DFT results

Compound, Case, Functional, Remark, "Energy of molecular adsorption, with negative values meaning bound [eV]"
amorphous SiO2 with 4.1 OH per nm², "bis(ethylcyclopentadienyl)ruthenium adsorbed on a full inhibitor layer of phenylphosphonic acid (bound by PhPO3H2 + OH* → PC6H6O3* + H2O; 3.4 per nm²), 1.45 nm² cell", r²SCAN+rVV10, not checked against measurements; one patch of a glass that a learned potential made; the slab has a lower form, -0.68
amorphous HfO2 with 6.7 OH per nm², "HfCl4 adsorbed on a full inhibitor layer of hexafluoroacetylacetone (enol) (bound by Hhfac + OH* → C5HO2F6* + H2O; 2.5 per nm²), less one molecule per cell,, 1.19 nm² cell", rev-vdW-DF2//r²SCAN+rVV10, not checked against measurements; includes a rearrangement of the surface; one patch of a glass that a learned potential made; the reference layer relaxed to a lower form, -1.07
"W (110), bare", "tetrakis(dimethylamido)molybdenum adsorbed on a full inhibitor layer of butanethiol (bound by BuSH → C4H9S* + ½ H2; 6.1 per nm²), less one molecule per cell,, 1.48 nm² supercell", optB88-vdW//r²SCAN+rVV10, not checked against measurements; the reference layer relaxed to a lower form, -0.79
bare Ru(0001), "dimethylbis(methylcyclopentadienyl)hafnium adsorbed on a full inhibitor layer of aniline (bound by aniline → C6H6N* + ½ H2; 1.9 per nm²), 1.57 nm² cell", rev-vdW-DF2//r²SCAN+rVV10, not checked against measurements, -0.83
bare Cu(111), "tris(tert-butoxy)(hydroxy)silane adsorbed on a full inhibitor layer of butanethiol (bound by BuSH → C4H9S* + ½ H2; 6.1 per nm²), less one molecule per cell,, 1.48 nm² cell", r²SCAN+rVV10, not checked against measurements, -0.63
bare TiN(100) slab, "H2 adsorbed on a full inhibitor layer of trichloro(propyl)silane (bound by Si(nPr)Cl3 → SiC3H7Cl2* + Cl*; 1.7 per nm²), 1.78 nm² supercell", optB88-vdW//r²SCAN+rVV10, r2SCAN+rVV10 missed its lab check on layers' densities and losses, -0.28
hydroxylated monoclinic ZrO2(-111) with 4.5 bridging OH nm⁻², "MoCl5 adsorbed on a full inhibitor layer of ethanol (bound by EtOH + OH* → C2H5O* + H2O; 4.5 per nm²), 1.33 nm² supercell", HSE06-D3(BJ)//r²SCAN+rVV10, not checked against measurements, -0.80